First-principles data

We ran r²SCAN+rVV10//rev-vdW-DF2 on CH3OH* dissociation into CH3* and OH* on Mo(321) (remark: the same calculation in rev-vdW-DF2 missed its lab check) and found that its activation barrier from the adsorbed reactant is 0.77 eV and its energy of the transition state relative to the gas-phase reactant is -0.43 eV. We ran r²SCAN+rVV10//rev-vdW-DF2 on Ir(CH2CHCH2)2* dissociation into Ir(CH2CHCH2)* and CH2CHCH2* on Ir(211) (remark: the same calculation in rev-vdW-DF2 missed its lab check) and found that its activation barrier from the adsorbed reactant is 0.17 eV. When *OC(O)C(O)CC(O)O → *OC(O)CC(O)CO + *O over Cu(111) is calculated with optB88-vdW//rev-vdW-DF2 (remark: the same calculation in rev-vdW-DF2 missed its lab check; a lower path, on which other bonds change too, may exist), the activation barrier from the adsorbed reactant is 1.27 eV. We ran RPBE//rev-vdW-DF2 on NH3* → NH2* + H* on Ru(10-15) precovered with 5.9 C2H5/nm² (surface cell area 1.35 nm²) (remark: the layer has a lower arrangement that the search missed; the layer rearranges into a higher form than its reference, and a lower one may exist; the search may have missed a lower arrangement of the layer; the reactant is unbound in this method, so this means little) and found that its activation barrier from the adsorbed reactant is 1.03 eV. When ligand dissociation (Al(CH3CH(CH2)CH3)3F* → Al(CH3CH(CH2)CH3)2F* + CH3CH(CH2)CH3*) on the Al termination of Al3Ti(110) is calculated with r²SCAN+rVV10//rev-vdW-DF2 (remark: the same calculation in rev-vdW-DF2 missed its lab check; an earlier saddle may be higher; only an estimate, as no saddle converged), the activation barrier from the adsorbed reactant is 0.50 eV. We ran optB88-vdW//rev-vdW-DF2 on SiCl4* dissociation to SiCl3* + Cl* on Si-terminated RhSi(011), a MnP-type structure indexed with b < a < c (remark: the same calculation in rev-vdW-DF2 missed its lab check) and found that its activation barrier from the adsorbed reactant is 0.88 eV and its energy of the transition state relative to the gas-phase reactant is 0.33 eV. We ran RPBE//rev-vdW-DF2 on CH2N(a) → CH2(a) + N(a) on the Si-terminated (112) face of the tetragonal polymorph of MoSi2 (remark: the surface itself rearranges) and found that its activation barrier from the adsorbed reactant is 0.89 eV. We ran RPBE//rev-vdW-DF2 on the reaction Ti(CH3CH(CH3)O)(NH)* → Ti(CH3CH(CH3)O)N* + H* on N/Ti-terminated TiN(100) (remark: the barrier may be too low, as DFT didn't follow the whole path) and found that its activation barrier from the adsorbed reactant is 0.99 eV.